Computed values

We ran GGA-PBEsol on AgZnPS4 (100) in I-4, #82 (14.2 Å slab) and found that its surface energy γ is 0.29 J/m². We ran LDA on MgZrPd2 (110) in Fm-3m, #225 (11.4 Å slab) (remark: doubtful: it includes the strain energy of another functional's geometry) and found that its surface energy γ is 1.57 J/m². When Ta2NbW3Mo6 (001) in Immm, #71 (6.7 Å slab) is calculated with PET-OMat-S (machine-learned potential), the surface energy γ is 2.93 J/m². We ran r2SCAN+D3(BJ) on Fr2Se3 (110) in Cmc2_1, #36 (13.0 Å slab) and found that its surface energy γ is 0.22 J/m². We ran PET-OMat-S (machine-learned potential) on MgPb2S2Se (11-20) in P3m1, #156 (4.1 Å slab) and found that its surface energy γ is 0.16 J/m². We ran r²SCAN on the (11-20) surface of wurtzite AlAs in P63mc (6.0 Å film) and found that its surface energy γ is 0.84 J/m². We ran vdW-DF2 on La2Rh2Pd (100) in Immm, #71 (9.1 Å slab) (remark: doubtful: it includes the strain energy of another functional's geometry) and found that its surface energy γ is 0.86 J/m². We ran r²SCAN on YZrBi (100) in I4/mmm, #139 (6.4 Å slab) and found that its surface energy γ is 1.27 J/m².